Cu8GaGeSi (Imm2)
functional: DFT-HSE06
E_f: -0.04 eV/atom

CrAs2 (chromium diarsenide) (C2/m), (100) facet, 7.6 Å slab
functional: DFT-PBEsol
specific surface energy: 1.15 J/m^2

LaAlTa2O8 (Cm)
functional: r2SCANh
calculated widest gap in the density of states around E_F: 4.716 eV
calculated HOMO-LUMO energy gap ΔE_HL: 4.716 eV

FeSSe(010) (P2_1/c), 13.8 Å slab
functional: DFT-HSE06
calculated E_g (direct): 2.045 eV

AlMoRu(110) (I4mm), 8.3 Å slab
functional: DFT-r2SCAN
work function φ: 4.63 eV

CuGa2Te4, thin (101)-oriented layer, roughly 10 angstroms thick, using the ordered phase's crystallographic axes, outermost tellurium atoms replaced by selenium
functional: v2-sregTM
density of states N(E) averaged over approximately E_F ± 0.2 eV: 0.588 states/eV per atom

BaPt2Sb2(110) (C2/m), 19.1 Å slab
functional: DFT-HSE06
density of states N(E) averaged over approximately E_F ± 0.2 eV: 0.399 states/eV per atom

MnTiF6 (manganese(II) hexafluorotitanate) (Fm-3m)
functional: WC
hole conductivity effective mass (directional harmonic mean): 1.581 m₀
maximum local spin moment: 4.447 μB

FeGa4IrY2 (Amm2)
functional: DFT-HSE06
remark: not the ground state
density of states N(E) averaged over approximately E_F ± 0.2 eV: 0.364 states/eV per atom
near-E_F spin polarization: -14.32 %
maximum local spin moment: 3.093 μB

MAX-phase AlNTi2, Nb-for-Ti substitution (Nb_Ti), 1-in-16 replacement
functional: DFT-r2SCAN
energy of substitution: 0.86 eV

AlLiP2S6, 2D sheet
functional: DFT-PBEsol
lattice parameter a: 6.751 Å
unit-cell edge length b: 10.28 Å
z_max − z_min of the atomic positions: 2.989 Å

As2Ir2Sr (I4/mmm), Sn-for-As substitution (Sn_As), 1-in-10 replacement
functional: DFT-r2SCAN
energy of substitution: 0.58 eV

Pt5Ti, thin (100)-oriented layer, thickness ~10 Å, Cu replacing the outermost Pt atoms
functional: HISS
density of states N(E) averaged over approximately E_F ± 0.2 eV: 0.386 states/eV per atom

AlGeTe3 (P-31m), 2D sheet, 1 layer thick
functional: PBEsol+D3(BJ)
EA: 3.87 eV

SSeSi (C2/m), Ga-for-Si substitution (Ga_Si), 1-in-12 replacement
functional: DD-r2SCANH
calculated widest gap in the density of states around E_F: 2.986 eV
net spin magnetic moment per cell: 1 μB
maximum local spin moment: 0.143 μB

Hf3N8TaZr3 (R-3m), neutral antisite Ta on the Zr sublattice (Ta_Zr), supercell size: 30 atoms, reference: pure elements
functional: r2SCAN+SOC
remark: doubtful: it includes the strain energy of another functional's geometry
E_form: 1.92 eV